Compound; Space group; Functional; Result
Ga3PAsSb; No. 8; SevenNet-0 (machine-learned potential); elastic Debye temperature 239.7 K
ordered Ta2Si0.25Ge0.75; No. 89; MACE-MPA-0 (machine-learned potential); "elastic constant C44 100.6 GPa; Poisson's ratio (Hill average) 0.337; longitudinal speed of sound in a polycrystal 5.076 km/s; transverse speed of sound in a polycrystal 2.518 km/s; elastic Debye temperature 329.2 K"